First-principles data

DFT-r2SCAN predicts that a random alloy of Sc0.75V0.25Ni2Sn in Fm-3m has a ⟨dNN(Sc–Ni)⟩ of 2.74 Å and a ⟨dNN(V–Ni)⟩ of 2.50 Å.

r2SCAN+rVV10 predicts that a random alloy of HgSe0.881Te0.119 in P3221 has a ⟨dNN(Hg–Se)⟩ of 2.53 Å and a ⟨dNN(Hg–Te)⟩ of 2.68 Å.

DFT-r2SCAN predicts that a statistically disordered mixed crystal of Nb₅Ge₁.₅Ga₁.₅ in I4/mcm, #140 has a ⟨dNN(Nb–Ge)⟩ of 2.78 Å, a ⟨dNN(Nb–Ga)⟩ of 2.79 Å, an average first-neighbour Ge–Ge interatomic distance of 2.61 Å, a ⟨dNN(Ge–Ga)⟩ of 2.54 Å and an average first-neighbour Ga–Ga interatomic distance of 2.50 Å.

DFT-r2SCAN predicts that a statistically disordered mixed crystal of Lu₂Ru₁.₅Sn₀.₅O₇ in Fd-3m, #227 has a ⟨dNN(Ru–O)⟩ of 1.99 Å and a ⟨dNN(Sn–O)⟩ of 2.04 Å.

DFT-r2SCAN predicts that a statistically disordered mixed crystal of W₀.₂₅Mo₀.₇₅ in Im-3m, #229 has an average first-neighbour W–W interatomic distance of 2.74 Å, a ⟨dNN(W–Mo)⟩ of 2.73 Å and an average first-neighbour Mo–Mo interatomic distance of 2.73 Å.

DFT-r2SCAN gives a statistically disordered mixed crystal of Cu₂Zn₀.₅Fe₀.₅SnS₄ in I-42m, #121 a ⟨dNN(Zn–S)⟩ of 2.34 Å and a ⟨dNN(Fe–S)⟩ of 2.32 Å.

DFT-r2SCAN gives a statistically disordered mixed crystal of Ca₀.₅Y₀.₅Mo₆S₈ in R-3, #148 a ⟨dNN(Ca–S)⟩ of 2.99 Å and a ⟨dNN(Y–S)⟩ of 2.95 Å.

r2SCAN+rVV10 predicts that a random alloy of Ge0.25Sn0.75S in Pnma has a ⟨dNN(Ge–S)⟩ of 2.44 Å and a ⟨dNN(Sn–S)⟩ of 2.64 Å.

r2SCAN+U gives a statistically disordered mixed crystal of Gd₀.₇₅Dy₀.₂₅VO₃ in Pnma, #62 a ⟨dNN(Gd–O)⟩ of 2.45 Å and a ⟨dNN(Dy–O)⟩ of 2.43 Å.

r2SCAN+rVV10 gives a random alloy of GeSe1.5S0.5 in Fdd2 a ⟨dNN(Ge–Se)⟩ of 2.36 Å and a ⟨dNN(Ge–S)⟩ of 2.24 Å.

r2SCAN+rVV10 predicts that a statistically disordered mixed crystal of W₀.₈₇₂Hf₀.₁₂₈S₂ in R3m, #160 (remark: The semilocal gap was 0.10 eV narrower at other k-points than at the end members' valleys, so the gap is too wide by about that) has a ⟨dNN(W–S)⟩ of 2.41 Å and a ⟨dNN(Hf–S)⟩ of 2.51 Å.

DFT-r2SCAN gives a statistically disordered mixed crystal of Zn₀.₆₃₆Cd₀.₃₆₄S in F-43m, #216 a ⟨dNN(Zn–S)⟩ of 2.35 Å and a ⟨dNN(Cd–S)⟩ of 2.52 Å.

r2SCAN+rVV10 gives a statistically disordered mixed crystal of Pb₀.₆₂₂Sn₀.₃₇₈Se in Fm-3m, #225 a ⟨dNN(Pb–Se)⟩ of 3.06 Å and a ⟨dNN(Sn–Se)⟩ of 3.02 Å.

r2SCAN+rVV10 predicts that a statistically disordered mixed crystal of Cd₀.₆₂₅Mg₀.₃₇₅GeAs₂ in I-42d, #122 has a ⟨dNN(Cd–As)⟩ of 2.64 Å and a ⟨dNN(Mg–As)⟩ of 2.60 Å.

DFT-r2SCAN gives a statistically disordered mixed crystal of LaV₀.₂₅As₀.₇₅O₄ in P2₁/c, #14 a ⟨dNN(V–O)⟩ of 1.71 Å and a ⟨dNN(As–O)⟩ of 1.69 Å.

r2SCAN+rVV10 gives a statistically disordered mixed crystal of In₀.₇₅₆Ga₀.₂₄₄As in F-43m, #216 a ⟨dNN(In–As)⟩ of 2.63 Å and a ⟨dNN(Ga–As)⟩ of 2.48 Å.

r2SCAN+U gives a random alloy of YV0.375Al0.625O3 in Pnma a ⟨dNN(V–O)⟩ of 2.00 Å and a ⟨dNN(Al–O)⟩ of 1.92 Å.

DFT-r2SCAN predicts that a statistically disordered mixed crystal of Ba₀.₇₁₄Sr₁.₂₈₆In₂O₅ in Ima2, #46 has a ⟨dNN(Ba–O)⟩ of 2.77 Å and a ⟨dNN(Sr–O)⟩ of 2.66 Å.

DFT-r2SCAN predicts that a random alloy of Ag0.5Cu0.5GaO2 in R-3m has a ⟨dNN(Ag–O)⟩ of 2.06 Å and a ⟨dNN(Cu–O)⟩ of 1.89 Å.

DFT-r2SCAN gives a random alloy of Sc0.25Y0.75B12 in Fm-3m a ⟨dNN(Sc–B)⟩ of 2.76 Å and a ⟨dNN(Y–B)⟩ of 2.78 Å.

r2SCAN+U gives a statistically disordered mixed crystal of V₀.₃₇₅Sn₀.₆₂₅O₂ in P4₂/mnm, #136 a ⟨dNN(V–O)⟩ of 1.96 Å and a ⟨dNN(Sn–O)⟩ of 2.05 Å.

r2SCAN+U predicts that a statistically disordered mixed crystal of Ni₀.₂₅Co₀.₇₅Ta₂O₆ in P4₂/mnm, #136 has a ⟨dNN(Ni–O)⟩ of 2.09 Å and a ⟨dNN(Co–O)⟩ of 2.11 Å.

DFT-r2SCAN gives a statistically disordered mixed crystal of LaV₀.₅As₀.₅O₄ in P2₁/c, #14 a ⟨dNN(V–O)⟩ of 1.71 Å and a ⟨dNN(As–O)⟩ of 1.69 Å.

r2SCAN+U gives a random alloy of MgV1.5Cr0.5O4 in I41/a a ⟨dNN(V–O)⟩ of 2.03 Å and a ⟨dNN(Cr–O)⟩ of 2.00 Å.

r2SCAN+rVV10 predicts that a statistically disordered mixed crystal of Sn₀.₇₆₂Nb₀.₂₃₈Se₂ in P-3m1, #164 has a ⟨dNN(Sn–Se)⟩ of 2.73 Å and a ⟨dNN(Nb–Se)⟩ of 2.63 Å.

r2SCAN+U predicts that a random alloy of Ca0.9Sr0.1Ni4O8 in R-3m has a ⟨dNN(Ca–O)⟩ of 2.36 Å and a ⟨dNN(Sr–O)⟩ of 2.46 Å.

DFT-r2SCAN gives a statistically disordered mixed crystal of Mn₀.₇₅Fe₀.₂₅Sn₂ in I4/mcm, #140 an average first-neighbour Mn–Mn interatomic distance of 2.78 Å, a ⟨dNN(Mn–Fe)⟩ of 2.69 Å, a ⟨dNN(Mn–Sn)⟩ of 2.87 Å, an average first-neighbour Fe–Fe interatomic distance of 2.85 Å and a ⟨dNN(Fe–Sn)⟩ of 2.83 Å.

r2SCAN+rVV10 gives a random alloy of Pb0.255Ca0.745S in Fm-3m a ⟨dNN(Pb–S)⟩ of 2.94 Å and a ⟨dNN(Ca–S)⟩ of 2.86 Å.

r2SCAN+rVV10 gives a random alloy of Ga0.622In0.378Sb in F-43m a ⟨dNN(Ga–Sb)⟩ of 2.66 Å and a ⟨dNN(In–Sb)⟩ of 2.80 Å.

r2SCAN+rVV10 predicts that a statistically disordered mixed crystal of Ge₀.₆₂₂Cd₀.₃₇₈Te in R3m, #160 has a ⟨dNN(Ge–Te)⟩ of 3.01 Å and a ⟨dNN(Cd–Te)⟩ of 3.03 Å.

DFT-r2SCAN gives a random alloy of LaPd0.75Ni0.25Ge2 in Cmcm a ⟨dNN(Pd–Ge)⟩ of 2.52 Å and a ⟨dNN(Ni–Ge)⟩ of 2.40 Å.

DFT-r2SCAN predicts that a random alloy of GaP0.967N0.033 in P63mc has a ⟨dNN(Ga–P)⟩ of 2.36 Å and a ⟨dNN(Ga–N)⟩ of 2.04 Å.